DFT results

When the etch step (*O)3Si(OH) + HF(g) → (*O)2SiF(OH) + *OH (HF breaking the Si-O back bond) on a-SiO2 with 2.1 OSiMe3/nm² and 2.1 OH/nm² (at the Si that starts bonded to O at 1.60, O at 1.61, O at 1.62 and O at 1.65 Å, whose 1.60 Å bond breaks, 1.45 nm² cell) is calculated with HSE06-D3(BJ)//r2SCAN+rVV10 with a ωB97M-V cluster correction (remark: not checked against measurements; one patch of a glass that a learned potential made; one site of one small amorphous model), the adsorption energy of the pre-reaction complex (negative if exothermic) is -0.41 eV and the reaction energy from separated reactants to product is 0.54 eV.

We ran HSE06-D3(BJ)//r2SCAN+rVV10 with a CCSD(T) cluster correction on the etch step (*Si)3Si• + CF4(g) → (*Si)3SiF + CF3(g) (the dangling bond taking F from CF4) on (111) surface of silicon with every outermost atom terminated by a single hydrogen atom (1.15 nm² cell) (remark: not checked against measurements) and found that its adsorption energy of the pre-reaction complex (negative if exothermic) is -0.11 eV, its reaction energy from separated reactants to separated products is -0.22 eV, its reaction energy from separated reactants to adsorbed products is -0.36 eV and its desorption energy E_des of the volatile product is 0.14 eV.

We ran HSE06-D3(BJ)//r2SCAN+rVV10 on the reaction Ge2H6(g) + H* → GeH3* + GeH4(g) (exchange with a surface group; the molecule's Ge atom gives one of its own H atoms to the leaving group, and takes the surface's) at a surface Ge atom next to Si on Si(001)-(2×1)-H surface (2.36 nm² cell) (remark: not checked against measurements) and found that its precursor-state adsorption energy before reaction (negative = bound) is -0.54 eV, its reaction energy from separated reactants to separated products is -0.38 eV, its reaction energy from separated reactants to adsorbed products, before desorption is -0.70 eV and its energy of desorption of the gaseous product is 0.32 eV.

We ran RPBE//r2SCAN+rVV10 on the etch step F2(g) → F (on a further H) + F (on a further N), with the surface's N-H parted, which frees HF (the first reaction of F2 near the Si-N back bond of (*N)3SiF) on amorphous Si3N4 with F and NH surface densities of 4.3 and 4.3 nm⁻², respectively (at a site with one N that starts bonded to Si at 1.74, Si at 1.77 and Si at 1.79 Å, 1.16 nm² cell) (remark: not checked against measurements; one patch of a glass that a learned potential made; one site of one small amorphous model; the surface is metastable, as it has a lower form) and found that its adsorption energy of the pre-reaction complex (negative if exothermic) is -0.01 eV.